1. 4H-SiC (P63mc, no. 186), vanadium substitutional on Si next to the C self-interstitial, 4H polytype, charge +2, spin 1/2, on the quasi-cubic site of Si, about Cs symmetry, nucleus: Si with 4 C at 1.87 to 1.90 Å, 4.09 Å from the atom with the most spin, mean of 2 alike: HSE06 hybrid DFT (remark: the isotropic part lacks core polarization) weakest principal silicon-29 hyperfine coupling -8.61 MHz, intermediate-magnitude principal value of the ²⁹Si hyperfine tensor -8.80 MHz, ²⁹Si HF tensor principal value Aii (largest in magnitude) -15.4 MHz